Compound, System, Theory, Remark, Result
aqueous-phase scission of the silicon–oxygen bond in Si(OH)3-OSi(OH)3 (a molecular model for SiO2) by the HF2⁻ ion, "1 further explicit water, etchant at 1 mol/L, associative path", PBE0-D3(BJ)/SMD//B3LYP-D4, "this method missed its lab check; the change with temperature is unreliable; with so few waters the separated reactants lie too high, so the etchant seems too reactive", lg(k/s⁻¹) per bond from Eyring theory at 80 °C and c(etchant) = 1 mol/L 6.2
aqueous-phase scission of the germanium–oxygen bond in Ge(OH)F2-OGe(OH)3 (a molecular model for GeO2) by H3PO4, "3 added explicit waters, c(etchant) = 1 mol/L, along the associative path", PBE0-D3(BJ)/SMD//B3LYP-D4, this method missed its lab check; the change with temperature is unreliable, lg(k/s⁻¹) per bond from Eyring theory at 80 °C and c(etchant) = 1 mol/L 8.2; lg(k/s⁻¹) per bond from Eyring theory at 160 °C and c(etchant) = 1 mol/L 7.6
aqueous cleavage of the Si-H bond of Si(SiH3)(NH2)(OH)-H (a cluster model of silicon with nitrogen) by water, "associative pathway in pure water, 3 extra explicit H2O", DLPNO-CCSD(T)/CBS//B3LYP-D4 plus ωB97M-V/SMD solvation, "this method missed its lab check; the change with temperature is unreliable; probably overstates the barrier, as another protonated group would leave first", log10 of the pseudo-first-order Eyring rate constant per bond in s⁻¹ at 80 °C in pure water -2.1; log10 of the pseudo-first-order Eyring rate constant per bond in s⁻¹ at 160 °C in pure water -0.9
"Si(NHSiH3)3-NH2 + 2 HF reaction in water (Si–N cleavage, silicon nitride cluster model)", "with 3 extra water molecules treated explicitly, 1 mol L⁻¹ preassembled etchant, via an associative pathway", r²SCAN-D4/SMD//B3LYP-D4, this method missed its lab check; the change with temperature is unreliable; ωB97M-V's Si-N barriers are far below those from measured etch rates, "log₁₀(k_TST/s⁻¹) per bond (80 °C, [preassociated etchant] = 1 M) 9.2"
HF/H3O⁺ pathway for Si–N cleavage of the SiO_xN_y model cluster Si(OSiH3)(NH2)2-NHSiH3 in water, "with 3 extra water molecules treated explicitly, 1 mol L⁻¹ preassembled etchant, via an associative pathway", ωB97M-V/C-PCM//B3LYP-D4, "this method missed its lab check; the change with temperature is unreliable; probably overstates the barrier, as another protonated group would leave first; ωB97M-V's Si-N barriers are far below those from measured etch rates", "log₁₀(k_TST/s⁻¹) per bond (80 °C, [preassociated etchant] = 1 M) 9.3"
H2PO4⁻-promoted Si–O bond hydrolysis of the SiO2 cluster model Si(OH)2F-OSiH3 in water, "3 added explicit waters, c(etchant) = 1 mol/L, along the associative path", r²SCAN-D4/SMD//B3LYP-D4, this method missed its lab check; the change with temperature is unreliable, lg(k/s⁻¹) per bond from Eyring theory at 80 °C and c(etchant) = 1 mol/L 4.7; lg(k/s⁻¹) per bond from Eyring theory at 160 °C and c(etchant) = 1 mol/L 4.4
aqueous cleavage of the Si-N bond of SiF2-NH in the ring SiF2NH(SiH2NH)2 (a cluster model of silicon nitride) by HF with H3O⁺, "with 3 extra water molecules treated explicitly, 1 mol L⁻¹ preassembled etchant, via an associative pathway", ωB97M-V/C-PCM//B3LYP-D4, "this method missed its lab check; the change with temperature is unreliable; rough, as its top isn't a saddle; ωB97M-V's Si-N barriers are far below those from measured etch rates", "log₁₀(k_TST/s⁻¹) per bond (80 °C, [preassociated etchant] = 1 M) 7.2"
Si–Ge bond oxidation in Si(GeH3)(OH)2-GeH3 (SiGe cluster model) by aqueous Cl2, "oxidation in a single elementary step, 1 molar etchant, 3 more waters included explicitly", PBE0-D3(BJ)/SMD//B3LYP-D4, this method missed its lab check; the change with temperature is unreliable; ωB97M-V's barriers for Ge and SiGe are far above those from measured etch rates, lg(k/s⁻¹) per bond from Eyring theory at 80 °C and c(etchant) = 1 mol/L 3.2
"aqueous cleavage of the Si-O bond of Si(CH3)-O at a corner of the cage Si4O6, whose other corners bear H (a cluster model of a low-k organosilicate) by water", "+3 explicit H2O, pure H2O, direct, no adduct", PBE0-D3(BJ)/SMD//B3LYP-D4, this method missed its lab check; the change with temperature is unreliable, log10 of the pseudo-first-order Eyring rate constant per bond in s⁻¹ at 80 °C in pure water -0.4; log10 of the pseudo-first-order Eyring rate constant per bond in s⁻¹ at 160 °C in pure water 0.3
reaction of F⁻(aq) with the low-k SiOCH model cluster Si(CH3)3-CH3 that breaks the Si–C bond, "3 additional explicit water molecules, 1 M etchant, direct pathway without adduct formation", r²SCAN-D4/SMD//B3LYP-D4, "this method missed its lab check; the change with temperature is unreliable; B3LYP-D4 and ωB97M-V disagree, so the saddle may be misplaced", lg(k/s⁻¹) per bond from Eyring theory at 80 °C and c(etchant) = 1 mol/L -16.4
"reaction Si(OSiH3)F2-OSiH3 + HO2⁻ (aq, Si-O cleavage, anion O-O bond kept, SiO2 cluster model)", "3 added explicit waters, c(etchant) = 1 mol/L, along the associative path", LC-ωPBE-D3(BJ)/SMD//B3LYP-D4, this method missed its lab check; the change with temperature is unreliable, lg(k/s⁻¹) per bond from Eyring theory at 80 °C and c(etchant) = 1 mol/L 2.8
HF-induced Ge–H bond breaking in the SiGe model cluster GeH(SiH3)F–H in water, "3 added explicit waters, c(etchant) = 1 mol/L, along the associative path", PBE0-D3(BJ)/SMD//B3LYP-D4, this method missed its lab check; the change with temperature is unreliable; ωB97M-V's barriers for Ge and SiGe are far above those from measured etch rates, lg(k/s⁻¹) per bond from Eyring theory at 80 °C and c(etchant) = 1 mol/L -5.8
NH3-assisted hydrolysis of the Si–O bond in Si(OSiH3)2(CH3)-OSiH3 (a low-k organosilicate cluster model) in aqueous solution, "3 added explicit waters, c(etchant) = 1 mol/L, along the associative path", LC-ωPBE-D3(BJ)/SMD//B3LYP-D4, this method missed its lab check; the change with temperature is unreliable, lg(k/s⁻¹) per bond from Eyring theory at 80 °C and c(etchant) = 1 mol/L -0.3
aqueous cleavage of the Sn-O bond of Sn(CH3)(OH)2-OSn(OH)2CH3 (a cluster model of a tin-oxo resist) by HF2⁻ with NH4⁺, "3 extra explicit H2O, [preassociated etchant] = 1 M, via initial coordination of the entering group to the metal", PBE0-D3(BJ)/SMD//B3LYP-D4, "this method missed its lab check; the change with temperature is unreliable; the metal has fewer neighbors than in many solids, so may react far more easily than its film; the metal may hold too few waters; ωB97M-V's barriers on metals are below measured ones; forms with a further bridge, which can be much lower, were left out", "log₁₀(k_TST/s⁻¹) per bond (80 °C, [preassociated etchant] = 1 M) 6.9"
the aqueous cleavage of the Si-O bond of SiF3-OSiH3 (a cluster model of SiO2) by water (helped by HF), "3 further explicit waters, etchant at 1 mol/L, associative path", LC-ωPBE-D3(BJ)/SMD//B3LYP-D4, this method missed its lab check; the change with temperature is unreliable, lg(k/s⁻¹) per bond from Eyring theory at 80 °C and c(etchant) = 1 mol/L 4.2
"hydrolytic scission of the Si–O linkage of Si(NH2)(OH)2-OSiH3, a molecular model of silicon oxynitride, facilitated by H3PO4 in aqueous medium", "3 added explicit waters, c(etchant) = 1 mol/L, along the associative path", ωB97M-V/C-PCM//B3LYP-D4, "this method missed its lab check; the change with temperature is unreliable; probably overstates the barrier, as another protonated group would leave first", lg(k/s⁻¹) per bond from Eyring theory at 80 °C and c(etchant) = 1 mol/L 4.5; lg(k/s⁻¹) per bond from Eyring theory at 160 °C and c(etchant) = 1 mol/L 3.9